DFT results

compound, symmetry, system, theory, remark, result
hexagonal MoP, P-6m2, Re substitutional on Mo, optB86b-vdW on r2SCAN geometries, not checked against measurements, solution energy of Re relative to bulk Re and bulk Mo 0.88 eV
wurtzite AlN, P63mc, "C on N's site next to C on N's site, charge +1, spin 1/2, about Cs symmetry, nucleus: Al with 3 N at 1.86 to 1.91 Å and 1 C at 2.16 Å, 2.16 Å from the atom with the most spin, mean of 2 alike", HSE06 hybrid DFT, this charge is never the stable one; the isotropic part lacks core polarization, smallest-magnitude principal value of the ²⁷Al hyperfine tensor 61.9 MHz; intermediate-magnitude principal component of A(²⁷Al) 62.5 MHz; largest-magnitude principal value of the ²⁷Al hyperfine tensor 89.8 MHz
incoming O atom adsorbed on Ir(211) with 5.5 O per nm² already on the surface, -, 1.82 nm² cell, optB88-vdW//rev-vdW-DF2, the same calculation in rev-vdW-DF2 missed its lab check on clean surfaces; the search may have missed a lower arrangement of the layer; the clean surface's cell may differ in width, adsorption energy penalty vs. the clean surface (positive = weaker binding) 1.05 eV
monoclinic ZrO2, P21/c, "vanadium (V, which isn't a vacancy) on Zr's site, charge 0, spin 1/2, about C1 symmetry, nucleus: V with 6 O at 1.76 to 2.35 Å, part of the defect and with the most spin", r2SCAN on HSE06 geometries, not checked against measurements, CQ(⁵¹V) -9.02 MHz
a single V adatom on Pd(100), -, -, DFT (PBEsol), "the adatom is metastable, as it's lower once it enters or rearranges the surface", "adatom–Pd bond length (shortest) at the most stable site 2.25 Å; height above the topmost atom of the clean surface at the most stable adsorption site 0.78 Å; net Bader charge at the lowest-energy adsorption site 1.07 e; abs(ms) of the adatom from Hirshfeld partitioning, lowest-energy adsorption site 0.00 Bohr magnetons"
"initially bare Mo(100), then modified (added F: 2.5 per nm²)", -, "recoil ejection of Mo from the surface, kick along the outward normal to the Mo atom, which has 9 Mo-Mo and 1 Mo-F bonds to the surface and lies 1.70 Å below the highest atom, 0.79 nm² cell at 0 K, one trajectory after a recoil of 7.291 eV", r2SCAN molecular dynamics, -, pull-back force on Mo at 172.43 fs 0.54 eV/Å; pull-back force on Mo at 224.73 fs 0.31 eV/Å
single F-for-O substitution in an amorphous InGaZnO4 model obtained by cooling at 270 K ps⁻¹, -, "at an O site originally bonded to Zn at 1.87 Å, Zn at 1.98 Å, In at 2.08 Å, In at 2.22 Å", r2SCAN meta-GGA, a learned potential made the glass; not checked against measurements; one site in one model; one of its charges may have a lower form; in a larger cell the conduction band may take its electrons; includes a lasting rearrangement of the glass, (−1/+1) transition level below the conduction band -1.20 eV
monoclinic HfO2, P21/c, "Nb on Hf's site next to Sr on Hf's site, in its lowest form at each charge", r2SCAN meta-GGA, the pair may not be bound; the supercell may bias an open shell's anisotropy; not checked against measurements, "gradient of formation energy against tensile biaxial strain, (001) plane, charge -3, p-type limit (EF at VBM) -368 meV/%; dE_f/dε (uniaxial stress ∥ [100], tensile ε > 0, q = -3, EF = E_VBM) -218 meV/%"